compound  space group  theory  incompressibility [GPa]
NaLi2Sb  Fm-3m  r2SCAN+rVV10  32
ScMgNi  Cmcm  r2SCAN meta-GGA  64
La3AlC3  P2_1/c  r2SCAN meta-GGA  68
LaGd2Ni9  R-3m  r2SCAN meta-GGA  134
SrPbGeO4  P212121  r2SCAN meta-GGA  64
ZrTi4N  C2/c  r2SCAN meta-GGA  135
NaAu4In2  I4/mmm  r2SCAN meta-GGA  83
Ti2CSe  P6_3/mmc  r2SCAN meta-GGA  172
LaZnGa  P63/mmc  r2SCAN+rVV10  68
Co4Pd3  R-3m  r2SCAN meta-GGA  195
Hg8Cd15PtSe16S8  P1  r2SCAN+rVV10  55
TmBiTe3  R-3m  r2SCAN+U+rVV10  28
HfTiN2  P4/mmm  r2SCAN+rVV10  288
CrTa2O6  P4_2/mnm  r2SCAN+rVV10  240
HfTaAlC  P-6m2  r2SCAN meta-GGA  177
YAgSb2  P4/nmm  r2SCAN meta-GGA  70
Ca4Nb2O9  P2_1/c  r2SCAN meta-GGA  130
Ni4ZnGa3  R3  r2SCAN meta-GGA  163
TmTaO4  P2/c  r2SCAN+rVV10  170
V5Ge3  I4/mcm  r2SCAN+rVV10  149
Zr2RhAu3  P4/mmm  r2SCAN meta-GGA  158
NdZrIr  P4/nmm  r2SCAN meta-GGA  103
ZrB  R-3m  r2SCAN meta-GGA  157
spinel MgRh2O4  Fd-3m  r2SCAN meta-GGA  188